Simulation summary

Formula, Space group, System, Method, Remark, Result, experiment
ordered Zr0.5Ti0.5Br, P3m1, "isolated sheet, number of layers: 1", DFT (LDA), doubtful: it includes the strain energy of another functional's geometry, formation enthalpy -1.09 eV/atom, -
Ni-Fe compound Ni3Fe, I4/mmm, "(100) face, 7.1 Å slab", DFT-PBE, -, mean density of states in a window of roughly ±0.2 eV centred on EF 1.167 states/eV per atom; spin polarization near EF -65.84 %; maximum site-projected spin moment 3.017 μB, -
2H-NbSe2, -, "O_i (q = 0) center, Nb-rich limit, 24-atom supercell", DFT-PBE, doubtful: it includes the strain energy of another functional's geometry, formation energy -0.69 eV, -
Au-Ag compound AuAg, R-3m, "(11-20) face, 5.8 Å slab", DFT-PBE, doubtful, mean density of states in a window of roughly ±0.2 eV centred on EF 0.409 states/eV per atom, -
CdS (cadmium sulfide), R3m, "v_S (q = 0) center, -0.75% biaxial (111) strain, 32-atom supercell, Cd-rich conditions", DFT (LDA), doubtful: it includes the strain energy of another functional's geometry, formation energy 1.88 eV, -
TiPtSe2Te2, Cm, -, r2SCAN+D3(BJ), -, mean density of states in a window of roughly ±0.2 eV centred on EF 0.186 states/eV per atom, -
Rh-Pt compound RhPt, R-3m, "(11-20) face, 8.3 Å slab", PET-MAD-S 1.6 (machine-learned potential), -, surface energy σ 2.35 J/m^2, -
Sr-Ca compound SrCa5, C2/m, -, DFT-PBE, -, shortest nearest-neighbor distance 3.914 Å, -
CuI (copper iodide), P3m1, "isolated sheet, number of layers: 1", PET-OMAD-S+D3(BJ) (machine-learned potential), -, energy of cleavage 0.54 J/m^2, -
D022 NbNi3, -, "(100) face, 3.6 Å slab", SevenNet-l3i5 (machine-learned potential), -, surface energy σ 1.91 J/m^2, -
ordered Hf0.5Zr0.5NiSn, R3m, "(11-20) face, 8.5 Å slab", DFT-PBE, -, VBM depth below vacuum 3.75 eV, -
Cs2YAgF6, Fm-3m, "(110) surface, 10.0 Å film", DFT-PBE, -, surface energy σ 0.23 J/m^2, -
Sn2Ge5Si, R3m, "neutral Ge-on-Sn antisite (next to 4 Ge), 32-atom cell", DFT-r2SCAN, -, average nearest-neighbor outward relaxation at the defect site -0.115 Å; largest displacement of a host atom 0.133 Å, -
Cd2P2O7, C2/m, -, DFT-PBE, -, calculated widest DOS gap near the Fermi level EF 2.870 eV; calculated gap between the highest occupied and lowest unoccupied levels 2.870 eV, -
ThSi2, I41/amd, "La substituting for Th, 10% La", DFT-r2SCAN, -, "a 4.136 Å; c lattice constant 14.48 Å; ⟨dNN⟩ (dopant site, 12-fold coordination) 3.188 Å; ΔV_atom/V_atom 0.556 %", -
NbGe2 (niobium germanide), I4/mmm, -, DFT-PBEsol, -, a 3.357 Å; c lattice constant 8.484 Å; calculated density 8.273 g/cm3; average nearest-neighbor distance ⟨dNN⟩ 2.751 Å; shortest nearest-neighbor distance 2.751 Å, "NbGe2 (CrSi2 type, P6222): density = 8.295 g/cm³ (X-ray density)"
Ge5SiN8, Pm, -, DFT-r2SCAN, -, calculated widest DOS gap near the Fermi level EF 2.783 eV; calculated gap between the highest occupied and lowest unoccupied levels 2.783 eV, -
ordered Ge0.75Si0.25, P1, -, DFT-r2SCAN, -, a 3.966 Å; b-axis lattice constant 6.871 Å; c lattice constant 10.48 Å, -
Zr3CN2, P-3m1, -, DFT-PBEsol, -, mean density of states in a window of roughly ±0.2 eV centred on EF 0.302 states/eV per atom, -
ordered In0.2Ga0.8Sb, R3m, "(11-20) face, 6.7 Å slab", DFT-PBE, -, VBM depth below vacuum 4.60 eV, -
LiSbTe2, P-3m1, -, DFT-r2SCAN, -, calculated minimum direct band gap 1.002 eV, -
Li-Al compound Li3Al2, R-3m, "(0001) face, 9.4 Å slab", DFT-PBE, -, mean density of states in a window of roughly ±0.2 eV centred on EF 0.448 states/eV per atom, -
ordered CdS0.6Se0.4, R3m, "(11-20) face, 8.5 Å slab", DFT-PBE, -, surface energy σ 0.29 J/m^2, -
Li9Ge4 (lithium germanide), P6_3/mmc, -, PBE+D3(BJ), -, mean density of states in a window of roughly ±0.4 eV centred on EF 0.207 states/eV per atom, -
SnPtS2Se2, P3m1, -, rev-vdW-DF2, -, a 3.703 Å; c lattice constant 11.34 Å, -
rhombohedral B4C, R-3m, "v_C (q = 0) center (2-fold site), C-rich limit, 30-atom supercell", MACE-MPA-0 (machine-learned potential), -, formation energy 0.46 eV, -
ordered Hf0.5Ti0.5SSe, P2/m, -, PET-OMat-S (machine-learned potential), doubtful: it includes the strain energy of another functional's geometry, formation enthalpy -1.32 eV/atom, -
MnAs2O6, P-31m, -, DFT-PBEsol, -, formation enthalpy -1.30 eV/atom, -
ordered W0.75Mo0.25Se1.5Te0.5, P3m1, -, r2SCAN+rVV10, -, calculated widest DOS gap near the Fermi level EF 0.316 eV; calculated gap between the highest occupied and lowest unoccupied levels 0.316 eV, -
rock salt SrTe, -, -, DFT-PBE, -, "direction-averaged optical dielectric constant 5.939; n_avg (long-wavelength limit, mean over directions) 2.437; linear birefringence (e-ray index minus o-ray index) 0.000", refractive index = 2.408 (at 589 nm)
AgInTe2 (silver indium telluride), I-42d, "(110) face, 6.7 Å slab", DFT-PBE, -, VBM depth below vacuum 5.15 eV, -
GaBSb2, R3m, -, DFT-PBEsol, -, a 3.987 Å; c lattice constant 19.96 Å; calculated density 5.872 g/cm3; average nearest-neighbor distance ⟨dNN⟩ 2.370 Å; shortest nearest-neighbor distance 2.268 Å, -